Relaxed structures from a DFT study of Al on Si's site next to Ti on Hf's site in HfSiO4 (I41/amd)

They can include metastable forms, forms that only their symmetry keeps from distorting, and reference structures, such as a clean host or a free molecule. Many lattices were held, and may come from another functional. Learned potentials proposed many of the starting structures, and made any amorphous part.

A supercell with the defect (1 Al, 29 Hf, 120 O, 29 Si and 1 Ti atoms, net moment 1 μB), relaxed in HSE06:
180
Lattice="9.8718 3.2906 8.9562 3.2906 -9.8718 -8.9562 -3.2906 9.8718 -8.9562" pbc="T T T"
O 0.001 0.425 -16.749
Si -0.003 1.643 -15.672
O 1.261 -1.641 -15.265
O 1.214 1.635 -14.594
Hf 3.291 1.624 -14.173
O 3.28 -0.448 -13.814
O -0.001 3.723 -13.099
Si 3.291 -1.646 -12.716
Hf -0.002 1.653 -12.688
O 2.085 -4.924 -12.285
O 2.072 1.636 -12.273
O 4.492 1.641 -12.271
O 2.076 -1.642 -11.629
O 4.487 -1.646 -11.613
Si 3.291 -4.934 -11.192
Si 3.283 1.645 -11.189
Hf -0.004 4.944 -11.194
O -0.003 0.44 -10.779
O 0.001 2.87 -10.781
O 6.573 2.866 -10.765
O 6.577 0.435 -10.731
O 3.289 -6.151 -10.114
O 3.293 -3.723 -10.109
O 3.286 0.436 -10.103
O 3.284 2.862 -10.11
Hf 3.29 -8.223 -9.702
Hf 3.293 -1.645 -9.71
Si 0 1.657 -9.7
Si 6.574 1.657 -9.68
Hf 3.285 4.933 -9.704
O 5.359 -1.651 -9.284
O 1.212 -1.634 -9.302
O -1.217 4.966 -9.289
O 1.211 4.969 -9.289
O 5.361 4.952 -9.287
O 5.369 -4.979 -8.593
O 1.211 1.668 -8.615
O 5.365 1.664 -8.595
O 7.793 1.661 -8.603
O -1.196 8.225 -8.582
Hf 3.289 -4.936 -8.2
Si 6.578 -1.656 -8.208
Hf 3.29 1.649 -8.199
Si 6.58 4.936 -8.211
Si -0.003 5.003 -8.209
O 3.287 -7.018 -7.8
O 3.288 -2.858 -7.799
O 3.285 -0.428 -7.795
O 3.292 3.738 -7.797
O 3.248 6.173 -7.78
O 6.578 -2.875 -7.128
O 6.581 -0.439 -7.126
O 6.581 3.725 -7.124
O 0.002 3.791 -7.12
O 6.587 6.152 -7.135
O -0.006 6.252 -7.146
Ti -0.15 8.225 -6.765
Hf 6.58 -4.966 -6.711
Si 3.288 -1.644 -6.717
Hf 6.585 1.646 -6.705
Hf 0.001 1.669 -6.72
Si 3.286 4.946 -6.707
O 4.504 8.227 -6.449
O 2.072 -4.933 -6.305
O 4.503 -4.942 -6.298
O 4.507 1.644 -6.296
O 8.695 1.648 -6.314
O 2.079 1.657 -6.305
O 1.923 8.224 -6.306
O 2.075 -1.645 -5.634
O 4.503 -1.647 -5.636
O 8.661 -1.648 -5.643
O 4.505 4.944 -5.636
O 8.657 4.939 -5.633
O 2.071 4.957 -5.632
Si 3.283 -4.935 -5.223
Hf 6.581 -1.655 -5.233
Si 3.291 1.648 -5.217
Si 9.897 1.651 -5.224
Hf 6.575 4.942 -5.224
Hf 0.006 4.955 -5.22
Al 3.365 8.222 -5.178
O -0.009 7.029 -4.86
O 6.578 -6.161 -4.814
O 6.582 -3.733 -4.816
O 0.005 0.441 -4.82
O 6.592 0.43 -4.814
O -0.001 2.867 -4.818
O 6.593 2.856 -4.816
O 6.554 7.017 -4.819
O 9.875 -3.721 -4.154
O 9.89 0.434 -4.158
O 3.289 -3.722 -4.138
O 3.289 0.428 -4.141
O 3.29 2.855 -4.136
O 9.889 2.864 -4.149
O 3.292 6.958 -4.038
O 3.29 9.489 -4.042
Si 6.58 -4.945 -3.733
Hf 3.287 -1.646 -3.73
Hf 9.881 -1.647 -3.749
Si 6.588 1.644 -3.731
Si 0.002 1.651 -3.735
Hf 3.293 4.951 -3.695
Si 6.575 8.23 -3.735
O 1.214 -1.647 -3.324
O 5.369 -1.648 -3.326
O 7.803 -1.648 -3.333
O 1.21 4.938 -3.316
O 5.375 4.917 -3.312
O 7.798 4.941 -3.317
O 7.793 -4.942 -2.651
O 7.803 1.648 -2.653
O 7.796 8.225 -2.659
O 5.367 -4.942 -2.65
O 1.213 1.649 -2.649
O 5.374 1.644 -2.649
O 5.377 8.229 -2.636
Si 6.59 -1.647 -2.256
Hf 9.873 -4.939 -2.247
Hf 3.289 1.638 -2.24
Hf 9.88 1.651 -2.243
Si 6.586 4.931 -2.234
Hf 3.283 8.221 -2.241
O 9.904 -2.859 -1.854
O 9.9 -0.426 -1.855
O 3.281 -2.855 -1.819
O 3.281 -0.438 -1.82
O 3.289 3.701 -1.807
O 3.291 6.133 -1.768
O 6.593 -2.862 -1.174
O 6.595 -0.431 -1.176
O 6.591 3.717 -1.15
O 6.58 6.143 -1.15
O 6.588 10.311 -1.152
Si 9.906 -1.642 -0.781
Hf 6.574 8.223 -0.75
Si 3.307 -1.646 -0.73
Hf 6.578 1.645 -0.746
Si 3.291 4.906 -0.719
O 11.084 -4.943 -0.338
O 2.075 1.609 -0.327
O 4.504 1.61 -0.331
O 8.654 1.637 -0.334
O 4.509 8.223 -0.322
O 4.514 -1.646 0.34
O 8.675 -1.642 0.265
O 11.096 -1.642 0.324
O 8.661 4.954 0.341
O 4.505 4.893 0.361
Hf 6.623 -1.646 0.691
Si 3.29 1.573 0.75
Si 9.873 1.658 0.743
Hf 6.568 11.518 0.732
Hf 6.583 4.93 0.755
O 6.539 0.408 1.175
O 6.586 2.842 1.159
O 6.583 7.011 1.156
O 6.586 9.447 1.158
O 3.286 0.324 1.812
O 9.879 0.443 1.82
O 3.293 2.782 1.843
O 9.872 2.876 1.821
Hf 9.846 -1.64 2.209
Si 6.576 1.634 2.249
Si 6.583 8.228 2.233
O 7.796 4.937 2.648
O 5.369 4.92 2.654
O 5.36 1.621 3.325
O 7.795 1.637 3.32
O 7.8 8.238 3.311
Hf 9.865 1.65 3.729
Si 6.584 4.928 3.734
O 9.845 -0.43 4.136
O 6.584 3.722 4.818
Hf 6.58 1.622 5.259
O 8.661 1.662 5.643
O 8.661 4.935 6.304
Si 9.876 1.648 6.716
O 9.884 2.857 7.806
